Calculated properties

Crystal	Space group	Case	Functional	Remark	Hole effective mass (harmonic mean over directions) [m_e]
AuInGeSe2S2	C2	-0.8% uniaxial strain along [100]	HSE06 hybrid DFT	doubtful	0.411